| crystal | space group | case | method | result |
|---|---|---|---|---|
| BiGaTe | Pm | - | r2SCAN+rVV10 and r2SCAN | Frohlich coupling strength for holes 0.374; polaronic binding energy of a hole 7.7 meV; polaronic hole mass 0.81 m_e; mean energy of the longitudinal polar phonons 20 meV |
| Cs2LiPO4 | Cmc2_1 | n-type carriers | r2SCAN + SOC | Seebeck coefficient (1e+18 cm⁻³ doping, 300 K) -390 μV/K; Seebeck coefficient (1e+19 cm⁻³ doping, 300 K) -200 μV/K; Seebeck coefficient (1e+20 cm⁻³ doping, 300 K) -62 μV/K |
| Cs3(NH3)4F3 | I-43d | - | r2SCAN meta-GGA | maximum longitudinal piezoelectric stress coefficient 0.06 C/m²; maximum longitudinal piezoelectric strain coefficient 3.1 pC/N; maximum shear piezoelectric charge constant 5.3 pC/N; magnitude of the piezoelectric charge constant under hydrostatic pressure 0.0 pC/N; max. longitudinal piezo voltage constant g 51.5 mV m/N; largest electromechanical coupling k_t² 0.1 % |
| SrCaMgSbP | Cmc2_1 | - | r2SCAN meta-GGA | NLO coefficient d_powder 7.59 pm/V; maximum SHG coefficient d for parallel pump and harmonic polarizations 11.2 pm/V; Miller's delta 0.023 pm/V |
| MgZn2CrN4 | Pmn2_1 | at a temperature of 300 K | r2SCAN meta-GGA | size of cubic forces relative to harmonic forces in per cent for classical thermal motion 16; percentage of the inverse lifetime of heat-carrying phonons due to four-phonon collisions 5; percent of lattice heat conduction due to interband phonon tunneling 1 |
| BiTeSe | C2/m | at 600 K | r2SCAN+rVV10 | median phonon group velocity (heat-carrying modes, κ_max direction) 1.2 km s⁻¹; median heat-carrier lifetime in the most thermally conductive direction 6.5 ps |
| lithium manganese silicate | Pmn2_1 | - | r2SCAN+U | computed minimum vertical gap between the valence and conduction bands 3.97 eV |
| Mn2FeGaO6 | P1 | - | HSE06 hybrid DFT | optical permittivity ε_opt 5.59; RI 2.36; birefringence magnitude 0.201; optical reflectivity at photon energies below E_g 0.164; electronic polarizability α_e 14.6 Å³ per formula unit |
| MnTi4(PO4)6 | R-3 | - | r2SCAN+U and HSE06 | optical permittivity ε_opt 3.30; ionic part of the relative permittivity 8.98; RI 1.82; birefringence magnitude 0.021; optical reflectivity at photon energies below E_g 0.084; electronic polarizability α_e 46.3 Å³ per formula unit |
| Mn2OF3 | Imma | - | r2SCAN+U and HSE06 | optical permittivity ε_opt 4.11; ionic part of the relative permittivity 6.91; RI 2.03; birefringence magnitude 0.524; optical reflectivity at photon energies below E_g 0.115; electronic polarizability α_e 8.70 Å³ per formula unit |
| BaMnAsF | P4/nmm | at a temperature of 600 K | r2SCAN meta-GGA | lattice heat conductivity 2.9 W/mK; isotopically pure κ_ph 2.9 W/mK; phonon thermal conductivity for a grain size of 100 nm 2.2 W/mK; phonon thermal diffusivity 1.6 mm²/s; C_V/V 1.87 MJ/(m³ K); heat-capacity-weighted anharmonic linewidth-to-frequency ratio in percent 2.9 |
| Ba2PtH6 | Cmce | n-type carriers | HSE06 + SOC | Seebeck coefficient (1e+18 cm⁻³ doping, 300 K) -530 μV/K; Seebeck coefficient (1e+19 cm⁻³ doping, 300 K) -334 μV/K; Seebeck coefficient (1e+20 cm⁻³ doping, 300 K) -158 μV/K; Seebeck coefficient (1e+21 cm⁻³ doping, 300 K) -54 μV/K |
| C-type scandium oxide | - | n-type carriers | r2SCAN + SOC | Seebeck coefficient (1e+18 cm⁻³ doping, 600 K) -600 μV/K; Seebeck coefficient (1e+19 cm⁻³ doping, 600 K) -403 μV/K; Seebeck coefficient (1e+20 cm⁻³ doping, 600 K) -212 μV/K; Seebeck coefficient (1e+21 cm⁻³ doping, 600 K) -65 μV/K |
| Ni3(BO3)2 | Pnnm | at 300 K | r2SCAN+U | a-axis lattice thermal conductivity of a single 100 nm grain 7.4 W/mK; lattice thermal conductivity along the b axis within a single 100 nm grain 7.2 W/mK; κ_L ∥ c (within one 100 nm grain) 6.8 W/mK |
| Na5Al(PO4)2F2 | P-3 | - | r2SCAN meta-GGA | heat capacity per unit mass at constant volume and 298 K 0.882 kJ/(kg K) |
| SnGeO4 | Cmmm | at 600 K | r2SCAN meta-GGA | frequency at 50% cumulative lattice thermal conductivity for 100 nm grains 139 cm^-1; frequency at 90% cumulative lattice thermal conductivity for 100 nm grains 321 cm^-1 |